Ga4N3As (Cm) by DFT-LDA -> density of states within about 0.2 eV of the Fermi level 0.073 states/eV per atom
Y2Pd2In (P4/mbm), (100) surface, 11.5 Å film by DFT (r2SCAN) -> theoretical band gap 0.00 eV
Ta3W2Ru (P4/mmm), (110) surface, 9.0 Å film by hybrid DFT (HSE06) (remark: doubtful: it includes the strain energy of another functional's geometry) -> surface energy 3.23 J/m2
ordered MoS1.75Te0.25 (P3m1), neutral Mo monovacancy (site 4 of 4), supercell of 36 atoms by DFT-LDA (remark: doubtful) -> net spin moment of the cell 0.001 μB